compound, space group, system, functional, result
orthorhombic V3TiO8, Cmmm, -, GGA-PBEsol, N(E) within ~0.4 eV of E_F 0.469 states/eV per atom; degree of spin polarisation around E_F 87.87 %; maximum atom-resolved spin moment 0.987 Bohr magnetons
ZrTiSn2Te8, P2/m, "+1.6% biaxial strain in the (100) plane, other dimensions held", PBE+D3(BJ), N(E) within ~0.4 eV of E_F 0.563 states/eV per atom; E_strain 2.968 meV/atom; mean in-plane stress σ_∥ (positive = tensile) 1.144 GPa